Calculated properties

Hf2Ni2Sn in P4/mbm, +2.25% uniaxial strain along [100] by DFT-PBE => c 3.363 Å, mass per unit volume 11.50 g/cc, mean nearest-neighbour distance 2.637 Å, d$_{min}$(Ni–first shell) 2.532 Å, longest Ni–X distance (X = first-shell neighbor) 2.861 Å, average lateral strain -0.748 %
Zr$_{2}$CSn MAX phase, -0.8% uniaxial deformation along [11$\bar{2}$0] by DFT-r2SCAN => c 14.67 Å, mass per unit volume 7.216 g/cc, mean nearest-neighbour distance 2.507 Å, d$_{min}$(Zr–first shell) 2.308 Å, longest Zr–X distance (X = first-shell neighbor) 2.319 Å, average lateral strain 0.199 %; vs expt.: unstrained Zr2CSn (P63/mmc): a = 3.36, c = 14.6 Å, density 7.2 g/cm³ (theoretical density from lattice parameters)
rhombohedral Bi$_{2}$Sb$_{2}$Se$_{3}$Te$_{3}$ in R3m, -1% uniaxial deformation along [11$\bar{2}$0] by PBE+D3(BJ) => c 58.52 Å, mass per unit volume 7.172 g/cc, mean nearest-neighbour distance 2.976 Å, d$_{min}$(Sb–first shell) 2.975 Å, longest Sb–X distance (X = first-shell neighbor) 3.017 Å, average lateral strain 0.330 %
tetragonal CuSnO$_{2}$ in P4mm by PBE+D3(BJ) (remark: doubtful) => c 4.124 Å
orthorhombic VHf$_{2}$IrO$_{8}$ in Imm2, under an applied pressure of 10 GPa by DFT-r2SCAN (remark: doubtful) => c 6.066 Å
rhombohedral Ag$_{2}$GeWSe$_{6}$ in R3 by DFT-PBEsol (remark: doubtful) => c 17.91 Å
tetragonal Ca$_{3}$Zr$_{3}$Sn$_{2}$C$_{2}$ in P$\bar{4}$m2, (100)-plane biaxial strain: -0.5% by DFT-PBEsol => c 9.323 Å, mass per unit volume 5.338 g/cc, mean nearest-neighbour distance 2.492 Å, d$_{min}$(C–first shell) 2.205 Å, longest C–X distance (X = first-shell neighbor) 2.456 Å, (100) out-of-plane strain 0.204 %
hexagonal MnNiP in P$\bar{6}$2m, (10$\bar{1}$0)-plane biaxial strain: +1.6% by DFT-PBEsol => c 3.455 Å, mass per unit volume 7.185 g/cc, mean nearest-neighbour distance 2.231 Å, d$_{min}$(Ni–first shell) 2.172 Å, longest Ni–X distance (X = first-shell neighbor) 2.297 Å, (10$\bar{1}$0) out-of-plane strain -1.389 %
SnCd2Se3 in I4/mmm, -1.2% biaxial strain in the (100) plane by DFT-PBE => c 17.23 Å, mass per unit volume 6.502 g/cc, mean nearest-neighbour distance 2.834 Å, d$_{min}$(Se–first shell) 2.796 Å, longest Se–X distance (X = first-shell neighbor) 2.934 Å, (100) out-of-plane strain 1.169 %
GdCuSb2 in P4/nmm, -0.5% biaxial strain in the (100) plane by DFT-PBE => c 9.898 Å, mass per unit volume 8.300 g/cc, mean nearest-neighbour distance 2.899 Å, d$_{min}$(Gd–first shell) 3.190 Å, longest Gd–X distance (X = first-shell neighbor) 3.303 Å, (100) out-of-plane strain 0.439 %
rhombohedral Cs$_{2}$Zn$_{3}$ZrF$_{12}$ in R$\bar{3}$m, (0001)-plane biaxial strain: +1.2% by DFT-r2SCAN (remark: doubtful) => c 19.15 Å, longest Zn–X distance (X = first-shell neighbor) 2.141 Å
SrLaFe2O6 in P4/mmm, no spin by DFT-PBEsol (remark: doubtful) => c 7.496 Å
tetragonal Sr$_{2}$ZrTiO$_{6}$ in I4/m, (110)-plane biaxial strain: +1.5% by DFT-PBEsol => c 8.206 Å, mass per unit volume 5.227 g/cc, mean nearest-neighbour distance 2.111 Å, d$_{min}$(O–first shell) 1.941 Å, longest O–X distance (X = first-shell neighbor) 2.105 Å, (110) out-of-plane strain -0.846 %
tetragonal Ti$_{4}$NiP in P4/mcc, (100)-plane biaxial strain: -0.75% by DFT-PBEsol => c 4.849 Å, mass per unit volume 5.471 g/cc, mean nearest-neighbour distance 2.500 Å, d$_{min}$(Ni–first shell) 2.424 Å, longest Ni–X distance (X = first-shell neighbor) 2.555 Å
FeNiB2 in I-4m2, +3.6% biaxial strain in the (100) plane by DFT-PBE => c 15.26 Å, mass per unit volume 6.793 g/cc, mean nearest-neighbour distance 1.988 Å, d$_{min}$(B–first shell) 1.787 Å, longest B–X distance (X = first-shell neighbor) 1.855 Å, (100) out-of-plane strain -3.476 %
tetragonal InPb$_{4}$Te$_{5}$ in I4/mmm, -3% uniaxial deformation along [100] by DFT-r2SCAN => c 32.53 Å, mass per unit volume 7.797 g/cc, mean nearest-neighbour distance 3.212 Å, d$_{min}$(Pb–first shell) 3.220 Å, longest Pb–X distance (X = first-shell neighbor) 3.284 Å, average lateral strain 0.940 %